Calculated properties

Crystal & Space group & System & Functional & Average lateral strain [%] \\
\hline
ε-Ni$_3$N & - & +1% uniaxial strain along [1-100] & r²SCAN & -0.346 \\
tetragonal NbRu$_3$ & I4/mmm, tetragonal & -1.2% uniaxial strain along [001] & r²SCAN & 0.436 \\
rhombohedral Zn$_7$S$_5$SeTe & R3m, rhombohedral & +1.5% uniaxial strain along [0001] & HSE & -0.349 \\
tetragonal VNi & P4/mmm, tetragonal & +0.5% uniaxial strain along [001] & r²SCAN & -0.148 \\
tetragonal Ta$_5$Mn$_3$ & P4/mmm, tetragonal & +2.25% uniaxial strain along [001] & r²SCAN & -0.604 \\
VWMoMn & P42/mmc & -1% uniaxial strain along [001] & r²SCAN & 0.237 \\
tetragonal Nb$_3$Te$_2$ & I4/mmm, tetragonal & -0.75% uniaxial strain along [110] & r²SCAN+D3(BJ) & 0.189 \\
tetragonal Pd$_7$In & I4/mmm, tetragonal & -3% uniaxial strain along [001] & r²SCAN & 1.390 \\
Fe3Sn & P63/mmc & -0.5% uniaxial strain along [1-100] & GGA-PBEsol & 0.149 \\
1T-NbS$_2$ & - & -1.2% uniaxial strain along [1-100] & r²SCAN+D3(BJ) & 0.242 \\
tetragonal Cs$_2$TlCl$_5$ & I4mm, tetragonal & +1.5% uniaxial strain along [110] & HSE & -0.506 \\
tetragonal HfNi$_2$Si$_2$ & I4/mmm, tetragonal & -0.5% uniaxial strain along [110] & r²SCAN & 0.144 \\
rhombohedral Mg$_2$Zn$_3$S$_2$Te$_3$ & R3m, rhombohedral & -2% uniaxial strain along [1-100] & HSE & 0.597 \\
trigonal HfTi$_3$Si$_2$C$_6$ & P3m1, trigonal & +2.4% uniaxial strain along [11-20] & GGA-PBEsol & -0.740 \\
rhombohedral Cd$_5$Zn$_2$S$_6$Se & R3m, rhombohedral & -2% uniaxial strain along [0001] & r²SCAN & 0.633 \\
rhombohedral Co$_3$Al$_2$ & R$\bar{3}$m, rhombohedral & -1.6% uniaxial strain along [0001] & r²SCAN & 0.195 \\
Li2CdSiTe4 & I-42m & -2.25% uniaxial strain along [001] & HSE & 0.682 \\
rhombohedral CuInSn$_2$O$_6$ & R3, rhombohedral & -3% uniaxial strain along [0001] & r²SCAN & 0.648 \\
tetragonal K$_4$OBr$_2$ & I4/mmm, tetragonal & +1% uniaxial strain along [110] & r²SCAN & -0.280 \\
layered perovskite Sr$_2$MoO$_4$ & - & +2% uniaxial strain along [001] & r²SCAN & -0.397 \\
Mg3Hg2STe4 & R3m & +2% uniaxial strain along [1-100] & HSE & -0.644 \\
rhombohedral Sn$_3$PtS$_7$Te & R3m, rhombohedral & +3% uniaxial strain along [0001] & HSE & -0.705 \\
rhombohedral BaB$_2$O$_4$ & R3c, rhombohedral & +1% uniaxial strain along [0001] & r²SCAN & -0.136 \\
hexagonal UCoAl$_4$ & P$\bar{6}$2m, hexagonal & +2% uniaxial strain along [0001] & GGA-PBEsol & -0.545 \\
2H-ZnSe & - & +3% uniaxial strain along [11-20] & HSE & -0.873 \\
Mg3BN3 & P4/mmm & +1.5% uniaxial strain along [001] & HSE & -0.242 \\
Pt8Al & I4/mmm & -3% uniaxial strain along [001] & r²SCAN & 1.333 \\
tetragonal Ti$_2$Co & I4/mmm, tetragonal & +2.4% uniaxial strain along [110] & GGA-PBEsol & -0.747 \\
tetragonal CrFe$_5$Al$_4$ & P4/mmm, tetragonal & +2.25% uniaxial strain along [001] & GGA-PBEsol & -0.707 \\
trigonal Ce$_2$AgAuSi$_2$ & P3m1, trigonal & -4.5% uniaxial strain along [1-100] & GGA-PBEsol & 1.963 \\
rhodochrosite (MnCO3) & R-3c & -1% uniaxial strain along [0001] & r²SCAN & 0.261 \\
tetragonal Rb$_2$ZnSnTe$_4$ & I$\bar{4}$2m, tetragonal & -0.5% uniaxial strain along [001] & HSE & 0.079 \\